Calculated properties

DFT (r2SCAN) predicts that HfMgAs2 (No. 160) has an average DOS within approximately ±0.4 eV of the Fermi level of 0.200 states/eV per atom.
hybrid DFT (HSE06) predicts that a neutral Au(Sn) center in SnAu3Ag (No. 15) (30-atom cell) has an average DOS within approximately ±0.4 eV of the Fermi level of 0.245 states/eV per atom.
r2SCAN+SOC gives a neutral V(Ga) center (site 1 of 3) in Ga3PtY4 (No. 1) (32-atom cell) an average DOS within approximately ±0.4 eV of the Fermi level of 0.703 states/eV per atom.
DFT (r2SCAN) gives a B(N) center in ZnZr2N (No. 194) (25% B) an average DOS within approximately ±0.4 eV of the Fermi level of 0.573 states/eV per atom.
DFT (r2SCAN) predicts that a neutral Pt(Co) center in Pt2CoZr (No. 139) (36-atom cell) has an average DOS within approximately ±0.4 eV of the Fermi level of 0.467 states/eV per atom, a spin polarization near EF of -27.77 %, a total spin moment per cell of 14.24 μ_B and a largest atomic spin magnetic moment of 1.935 μ_B.
DFT (r2SCAN) gives La5Ge2Sb (No. 69) an average DOS within approximately ±0.4 eV of the Fermi level of 1.094 states/eV per atom.
DFT-PBEsol predicts that a neutral native vanadium interstitial in Au12Pd3V (No. 123) (32-atom cell) (remark: doubtful: the average over energy may be far from the value at the Fermi level itself, and can even change the other way) has an average DOS within approximately ±0.4 eV of the Fermi level of 0.468 states/eV per atom.
DFT (r2SCAN) gives a neutral v(Ti) center (site 2 of 2) in VTi2HfSi8 (No. 1) (36-atom cell) an average DOS within approximately ±0.4 eV of the Fermi level of 0.308 states/eV per atom.